SiH3CH3 surface species on C54-TiSi2(131) with Si and Ti in the outermost layer (axis lengths a < b < c)
functional: rev-vdW-DF2
zero-point energy change on adsorption: 0 eV
net Bader charge on the adsorbate: -0.51 e
work function change on adsorption (one adsorbate per 1.11 nm²): -0.01 eV
highest harmonic wavenumber of the adsorbate: 3021 cm-1

RuCp2 adsorbed on Al/Ru-terminated RuAl(110)
functional: rev-vdW-DF2
zero-point energy change on adsorption: -0.05 eV
net Bader charge on the adsorbate: 0.02 e
work function change on adsorption (one adsorbate per 1.77 nm²): -0.76 eV
highest harmonic wavenumber of the adsorbate: 3154 cm-1